DFT results

Compound  System  Theory  Remark  Result
substrate-free HfO2 film with a thickness of 8 cation layers, cut parallel to the (001) plane of the polar Pca21 crystal  polar along c, added OH⁻/H⁺ ion pairs at 1 per 26 Å² cell, anion on the positive face and cation on the negative  HSE06 on r2SCAN+rVV10 geometries  not checked against measurements; sensitive to the arrangement of H; the k-mesh can miss a band edge  electron affinity (from the bulk band edge, polarization's positive face) 1.58 eV; electron affinity (from the bulk band edge, polarization's negative face) 1.17 eV
substrate-free ZrO2 film with a thickness of 8 cation layers, cut parallel to the (111) plane of the polar Pca21 crystal  polar axis ∥ c, double-sided H2O adsorption at 4 per 46 Å² per face  one-shot HSE06 on r2SCAN+rVV10 orbitals and geometries  not checked against measurements; some molecules are loosely bound and turn easily; sensitive to the arrangement of H; the k-mesh can miss a band edge  electron affinity (from the bulk band edge, polarization's positive face) -0.24 eV; electron affinity (from the bulk band edge, polarization's negative face) 3.98 eV
free-standing Hf0.5Zr0.5O2 slab (parent phase: monoclinic P21/c, orientation: (010), cation layers: 6)  alternating Hf and Zr planes, 2 NH3 adsorbed per 27 Å² cell on each surface  one-shot HSE06 on r2SCAN+rVV10 orbitals and geometries  not checked against measurements; sensitive to the arrangement of H; the k-mesh can miss a band edge  electron affinity (from the bulk band edge, face with the higher vacuum level) 0.09 eV; electron affinity (from the bulk band edge, face with the lower vacuum level) 0.01 eV
unsupported (101) slab of rutile TiO2 (space group P42/mnm) containing 4 cation layers  bare surfaces  HSE06 on r2SCAN+rVV10 geometries  not checked against measurements; the k-mesh can miss a band edge  electron affinity (from the bulk band edge, mean of both faces) 4.22 eV